## clean β-Ga₂O₃(010), ordered monolayer of the sulfonic acid C4H10O3S (R-SO3H → RSO3* + H*, R = butyl, H* on a surface anion), 2.91 molecules per nm², 2 per cell
optB88-vdW on rev-vdW-DF2 geometries results
remark: not checked against measurements; the uncoated surface has a lower, rebuilt form
SAM formation energy per molecule vs the unfunctionalized surface and gas-phase precursor (negative if exothermic): -3.46 eV

## the reaction Cu(Me-amd)* → Cu* + Me-amd* on Al-terminated θ-CuAl2(001) precovered with 16.4 H per nm², 1.46 nm² cell, Me-amd: N,N'-dimethylacetamidinate
rev-vdW-DF2 results
remark: this method missed its lab check on clean surfaces' barriers; the saddle has no imaginary mode on a rigid slab; the surface itself rearranges; the layer rearranges into a higher form than its reference, and a lower one may exist; the search may have missed a lower arrangement of the layer; may include a further rebuilding of the surface
saddle-point energy with respect to the gaseous reactant: -4.15 eV

## amorphous In-Ga oxide (In:Ga = 2:1), O atom (bonded to 3 In and 1 Ga at 1.92 to 2.43 Å), defect-free, quenched sample 4
HSE06 on r2SCAN geometries results
remark: such values missed their lab check; a learned potential made the glass
nuclear quadrupole coupling constant C_Q of ¹⁷O: 2.21 MHz

## Si(100)-(2×1), with one F on each dimer atom, Si atom (in H8NSi3; bonded to 2 H and N, and to F of the surface) of reacted trisilylamine (split into FH8NSi3 (with F from the slab, with no bond to the surface) and H (on Si)), coverage 0.85 per nm²
r2SCAN ΔSCF on r2SCAN+rVV10 geometries results
remark: not checked against measurements; other products may be lower
Si 2p3/2 binding energy shift relative to Si bonded to 3 H and N in gas-phase SiH₃(NSi₂H₆): 0.55 eV
initial-state part of the Si 2p3/2 binding-energy shift relative to Si bonded to 3 H and N in gas-phase SiH₃(NSi₂H₆): 1.54 eV
final-state (screening) contribution to the Si 2p3/2 core-level shift relative to Si bonded to 3 H and N in gaseous SiH₃(NSi₂H₆): -0.99 eV

## interstitial N₂ in a-InGaZnO₄ (cooling rate 270 K/ps), mean over sites beside voids
HSE06 + transition-state theory with r2SCAN prefactors results
remark: a learned potential made the glass; not checked against measurements; a lower hop is often missed; one hop doesn't show how mobile it is
log₁₀(k/s⁻¹) of the lowest-barrier N₂ migration hop at 100 °C, q = 0: -13.9
log₁₀(k/s⁻¹) of the lowest-barrier N₂ migration hop at 250 °C, q = 0: -6.4
log₁₀(k/s⁻¹) of the lowest-barrier N₂ migration hop at 400 °C, q = 0: -2.3

## alpha-molybdenum ditelluride, molybdenum-site boron (B_Mo), with the pure elements as reservoirs
r2SCAN+rVV10 with HSE06 band edges results
remark: not checked against measurements
defect formation energy at mid-gap: 4.02 eV
energetically most favorable charge state, Fermi level halfway between VBM and CBM: 0.00 e

## bare W(110), band of the Mo-Cl stretch of Cl bonded to Mo (one mode per cell) at the reacting site after the step MoO2Cl2 → MoO2Cl* + Cl*, 1.1 nm² cell
r2SCAN+rVV10 results
remark: the product may have lower forms
bond length averaged over the stretching bonds: 2.292 angstrom
Cartesian IFC between the bonded atoms in the bond direction: 11.7 eV/Å²

## rutile GeO2 [P42/mnm], Cd on Ge's site, in the growth that favours it most, with chemical potentials relative to the elements of -1.7 eV for Cd and -3.25 eV for Ge
r2SCAN with HSE06 band edges results
remark: not checked against measurements
defect formation energy ΔHD,q (q = 0, EF = EV): 4.94 eV
defect formation energy ΔHD,q (q = -2, EF = EV): 8.05 eV

## hexagonal lanthana, vacancy–aluminum defect pair (V_O–Al_La), charge +1, at a 6-fold site of O, C1 but nearly Cs symmetry, local vibrational mode: the 2nd highest of 4, mainly a stretch of O-Al
RPBE at r2SCAN's lattice results
remark: its lab check passed, but had no case like this
harmonic frequency: 644 cm^-1

## amorphous HfO2 with 6.7 OH per nm², band of the rock of CH3 bonded to Si (the 3rd highest in wavenumber of 3 such; one mode per cell) at the reacting site after the step O-H* + SiMe3(NMe2) → O-SiMe3* + HNMe2, 1.2 nm² cell
rev-vdW-DF2 results
remark: such values missed their lab check in r2SCAN+rVV10; one small patch, and a learned potential made the glass; the product may have lower forms
harmonic vibrational frequency: 651 cm^-1

## monoclinic P21/c Hf₀.₇₅Zr₀.₂₅O₂ with 6.25% cation-site Mg doping and 3.12% of O sites vacant for charge compensation, stress-free, one quasi-random Hf23Zr7Mg2O62 cell
DFT-r2SCAN results
average clamped static dielectric constant: 17.4
smallest principal static relative permittivity, strain-clamped: 15.1
intermediate principal static dielectric constant at constant strain: 18.1
largest eigenvalue of the static dielectric tensor at fixed strain: 19.1

## Ir(111)-(2×2) with 0.25 ML of O in fcc sites, surface Ir atom (bonded to 9 Ir, and to N of the adsorbate; 1.2 Å below the adsorbate-free surface's top heavy atom) beside intact adsorbed MeNH2, coverage 0.98 per nm²
PBEsol ΔSCF on r2SCAN+rVV10 geometries results
remark: its lab check passed, but had no case like this
Ir 4f7/2 core-level binding energy relative to EF (calibrated against one experimental peak): 60.55 eV
iridium 4f7/2 core-electron binding energy shift (ΔCEBE) from the same level in the substrate: -0.26 eV